Formula	Space group	Case	Method	Remark	Result
Ti3Ru	P4/mmm, tetragonal	-	DFT (r2SCAN)	-	density of states within about 0.2 eV of the Fermi energy 1.176 states/eV per atom; avg. Fermi velocity v_F 2.818 10⁵ m/s; energy difference ΔE with respect to the Immm phase 47.99 meV per atom
LiNbO3-type ZnPbO3	-	-	MACE-MPA-0 (machine-learned potential)	-	V/N 13 Å3/atom
CoB	I4_1/amd, tetragonal	-	DFT (r2SCAN)	-	E_form -0.3 eV/atom
Ag2CuPbSe4	I-4, tetragonal	-	DFT-PBEsol	-	V/N 25 Å3/atom
PdTa2O6	P-42_1m, tetragonal	-	PBEsol+DMFT	-	long-time d-shell moment in the paramagnet (maximum over sites) 1.645 μB; max. d-shell μ_inst 1.754 μB
Rb2TiBrCl5	I4mm, tetragonal	+0.75% uniaxial strain along [110]	DFT (r2SCAN)	-	V/N 29 Å3/atom
Na2CrO4	R-3, rhombohedral	-1% biaxial strain in the (0001) plane	DFT (r2SCAN)	-	strain energy per atom 0.724 meV per atom; direction-averaged in-plane stress σ_ip (positive for tension) -0.790 GPa
Nb3Al2	P4/mbm, tetragonal	-	hybrid DFT (HSE06)	-	calculated energy gap 0.0 eV
Na2IrF6	P-31m, trigonal	at 15 GPa	SevenNet-0 (machine-learned potential)	doubtful: it relaxed to a cell whose proportions differ from the given one's by over 8%	V/N 11 Å3/atom
TaCo	P4/mmm, tetragonal	-	LAK	not the ground state	magnetic moment per atom 1.0 μ_B/atom
Pt2Ni3CoAl6	Amm2, orthorhombic	-	MS-B86bl	-	magnetic moment per atom 0.1 μ_B/atom
CSe2	P-3m1, trigonal	-	r2SCAN+rVV10	-	density of states within about 0.2 eV of the Fermi energy 0.572 states/eV per atom; avg. Fermi velocity v_F 6.142 10⁵ m/s; energy difference ΔE with respect to the Pnma phase 765.7 meV per atom
Zr4N5	C2/m	-	DFT-PBEsol	-	E_form -1.7 eV/atom
KTlInF7	Immm, orthorhombic	Imm2 order with 100% unlike pairs	DFT (r2SCAN)	doubtful	hole eff. mass (directional harmonic avg.) 3.489 m_0
CClN	I4mm, tetragonal	at 4 GPa	DD-RSH-CAM	-	calculated energy gap 8.3 eV
HfZrPt2AlBi	I-4, tetragonal	+2% uniaxial strain along [001]	hybrid DFT (HSE06)	-	calculated energy gap 1.2 eV